gaseous NbF2
functional: ωB97M-V//PBE0-D3(BJ)
energy of the BS doublet above the quartet: 55.0 kJ mol⁻¹

gaseous CrCl3
functional: r2SCAN-D4//PBE0-D3(BJ)
energy of the BS doublet above the quartet: 58.1 kJ mol⁻¹

gaseous CoCl2(NMe3)
functional: PBE0-D3(BJ)
energy of the BS doublet above the quartet: 80.1 kJ mol⁻¹

gaseous IrF2
functional: ωB97M(2)//PBE0-D3(BJ)
energy of the BS doublet above the quartet: 38.2 kJ mol⁻¹

gaseous RhCl2
functional: r2SCAN-D4//PBE0-D3(BJ)
energy of the BS doublet above the quartet: 23.0 kJ mol⁻¹

gaseous VI2
functional: r2SCAN-D4//PBE0-D3(BJ)
energy of the BS doublet above the quartet: 83.1 kJ mol⁻¹

gaseous RuHBr2
functional: PBE0-D3(BJ)
energy of the BS doublet above the quartet: 55.7 kJ mol⁻¹

gaseous IrCl2
functional: ωB97M-V//PBE0-D3(BJ)
remark: spin-orbit coupling is treated only roughly
energy of the BS doublet above the quartet: 55.7 kJ mol⁻¹

gaseous Co(nacnac)2, nacnac: N,N'-dimethyl-2,4-pentanediiminato
functional: PBE0-D3(BJ)
energy of the BS doublet above the quartet: 63.8 kJ mol⁻¹

gaseous WI3
functional: PBE0-D3(BJ)
energy of the BS doublet above the quartet: 62.9 kJ mol⁻¹

gaseous TaI2
functional: ωB97M-V//PBE0-D3(BJ)
remark: a ground state's spin is unsure
energy of the BS doublet above the quartet: 7.8 kJ mol⁻¹

gaseous MoHI2
functional: r2SCAN-D4//PBE0-D3(BJ)
energy of the BS doublet above the quartet: 57.1 kJ mol⁻¹

gaseous TaH2
functional: ωB97M-V//PBE0-D3(BJ)
energy of the BS doublet above the quartet: 15.0 kJ mol⁻¹

gaseous CoCl2(PH3)
functional: PBE0-D3(BJ)
energy of the BS doublet above the quartet: 57.5 kJ mol⁻¹

gaseous MoOCl
functional: r2SCAN-D4//PBE0-D3(BJ)
energy of the broken-symmetry doublet relative to the quartet: 44.7 kJ/mol

gaseous CoO
functional: ωB97M(2)//PBE0-D3(BJ)
energy of the broken-symmetry doublet relative to the quartet: 96.7 kJ/mol